Simulation summary

Calculations on Ba-substituted perovskite SrZrO$_{3}$ (4 Ba on Sr sites per 8 formula units) (disorder modeled by one quasirandom supercell at zero stress) with PBEsol (remark: not checked against measurements) yield an energy relative to 0.5 perovskite SrZrO3 + 0.5 perovskite BaZrO3 of 51.8 meV per formula unit.